DFT results

BEEF-vdW run on WVS₄ (Pmma), atomically thin sheet, 2 monolayers finished: density of electronic states g(E) within roughly 0.2 eV on either side of the Fermi level = 0.520 states/eV per atom
HSE06+BSE run on delafossite ScCuO₂ (R3̄m) finished: refractive index at λ = 589 nm from the Bethe–Salpeter equation = 2.439
r2SCAN+D3(BJ) run on GaAl₂P₃ (P6₃mc), Vac_Ga⁰, 36-atom supercell, referenced to the pure elements (remark: doubtful: it includes the strain energy of another functional's geometry) finished: formation energy = 5.06 eV
GGA-PBEsol run on Ca4Al3GaAs4O4 (Cm) finished: volume per atom = 18.4 Å³/atom